DFT results

MgZr₂Ga (P4/mmm, No. 123) | DFT (r2SCAN) | mean ε2 over 800–2500 nm (interband only, no Drude term) 31
Ca₅Au₂Sb₅ (C2/m, No. 12) | r²SCAN+rVV10 | mean ε2 over 800–2500 nm (interband only, no Drude term) 12
D023 HfAl₃ (I4/mmm, No. 139) | DFT (r2SCAN) | mean ε2 over 800–2500 nm (interband only, no Drude term) 26
YCo2Al9 (P6/mmm) | DFT (r2SCAN) | mean ε2 over 800–2500 nm (interband only, no Drude term) 34
TiV₃C (Pnma, No. 62) | DFT (r2SCAN) | mean ε2 over 800–2500 nm (interband only, no Drude term) 46
MgPdAu (P6₃/mmc, No. 194) | DFT (r2SCAN) | mean ε2 over 800–2500 nm (interband only, no Drude term) 19
Ti₅Si₂Te (I4/mcm, No. 140) | DFT (r2SCAN) | mean ε2 over 800–2500 nm (interband only, no Drude term) 34
BaAu₁₀Bi (Pmmm, No. 47) | DFT (r2SCAN) | mean ε2 over 800–2500 nm (interband only, no Drude term) 41
LaIr2B2 (Fddd) | DFT (r2SCAN) | mean ε2 over 800–2500 nm (interband only, no Drude term) 17
Ca2Mg3Zn3Ge3 (P-62m) | DFT (r2SCAN) | mean ε2 over 800–2500 nm (interband only, no Drude term) 15
TcAl₆ (Cmcm, No. 63) | DFT (r2SCAN) | mean ε2 over 800–2500 nm (interband only, no Drude term) 25
VCoRhGe (I4̄m2, No. 119) | DFT (r2SCAN) | mean ε2 over 800–2500 nm (interband only, no Drude term) 38
La₃Pt₄Ge₄ (Immm, No. 71) | DFT (r2SCAN) | mean ε2 over 800–2500 nm (interband only, no Drude term) 27
Ti₂CSe (R3m, No. 160) | DFT (r2SCAN) | mean ε2 over 800–2500 nm (interband only, no Drude term) 34
TiRh₄Pt₄ (Cm, No. 8) | DFT (r2SCAN) | mean ε2 over 800–2500 nm (interband only, no Drude term) 94
Nb₂Ni₄Zn₃ (P3̄m1, No. 164) | DFT (r2SCAN) | mean ε2 over 800–2500 nm (interband only, no Drude term) 29
MgRuB₄ (Pbam, No. 55) | DFT (r2SCAN) | mean ε2 over 800–2500 nm (interband only, no Drude term) 15
HfNb₂In (P4/mmm, No. 123) | DFT (r2SCAN) | mean ε2 over 800–2500 nm (interband only, no Drude term) 42
Ni₄Ge₃Si (P2₁/m, No. 11) | DFT (r2SCAN) | mean ε2 over 800–2500 nm (interband only, no Drude term) 20
Mn2GaAl (P4/mmm) | DFT (r2SCAN) | mean ε2 over 800–2500 nm (interband only, no Drude term) 36
Sc3Au2In (P-3m1) | DFT (r2SCAN) | mean ε2 over 800–2500 nm (interband only, no Drude term) 32
LuSi (Cmcm) | DFT (r2SCAN) | mean ε2 over 800–2500 nm (interband only, no Drude term) 16
VFe₆Sn (P4/mmm, No. 123) | DFT (r2SCAN) | mean ε2 over 800–2500 nm (interband only, no Drude term) 41
Pd₃Cu₂Au₈ (P2/m, No. 10) | DFT (r2SCAN) | mean ε2 over 800–2500 nm (interband only, no Drude term) 38
SrZn2GaSi (I4mm) | DFT (r2SCAN) | mean ε2 over 800–2500 nm (interband only, no Drude term) 15
B1 ZrN | DFT (r2SCAN) | mean ε2 over 800–2500 nm (interband only, no Drude term) 0.49
La₂Pd₄GeAs₃ (P4̄m2, No. 115) | DFT (r2SCAN) | mean ε2 over 800–2500 nm (interband only, no Drude term) 30
CoRhAl₂ (P4/mmm, No. 123) | DFT (r2SCAN) | mean ε2 over 800–2500 nm (interband only, no Drude term) 20
Sc₄SiAsTe₂ (P2/m, No. 10) | DFT (r2SCAN) | mean ε2 over 800–2500 nm (interband only, no Drude term) 5.7
Hf₂GaAl₃ (R3̄m, No. 166) | DFT (r2SCAN) | mean ε2 over 800–2500 nm (interband only, no Drude term) 37
Ca₂MgCu₃ (P6₃/mmc, No. 194) | DFT (r2SCAN) | mean ε2 over 800–2500 nm (interband only, no Drude term) 44
ScIrSn (P63/mmc) | DFT (r2SCAN) | mean ε2 over 800–2500 nm (interband only, no Drude term) 17